Simulation summary

formula & system & theory & remark & N-C bond distance [Å] & N-Zr bond distance [Å] & N–Si bond length to the surface [Å] & height h above the top non-H atom of the adsorbate-free slab [Å] \\
\hline
dried amorphous SiO2, with strained, exposed Si and 1.4 free OH per nm² & N atom (bonded to 2 C and Zr, and to Si of the surface) of intact adsorbed Zr(NEtMe)4, coverage 0.69 per nm² & r2SCAN+rVV10 & one small patch, and a learned potential made the glass; the surface is metastable, as it has a lower form; at best metastable, as a reacted form is lower & 1.49 & 2.41 & 1.82 & 0.3 \\